Calculated properties

An O atom (bonded to 1 In, 1 Ga and 2 Zn; 2.87 Å from the defect) at an O vacancy (charge 0; the missing O was bonded to 1 In, 1 Ga and 2 Zn; nearest metals Ga at 1.5 Å, Zn at 1.7 Å, In at 2.3 Å, Zn at 2.6 Å and Zn at 3.3 Å) in InGaZnO₄ (amorphous) was studied in LAK on r2SCAN geometries (remark: such values missed their lab check; a learned potential made the glass), where its quadrupole coupling C_Q of ¹⁷O equals 1.26 MHz.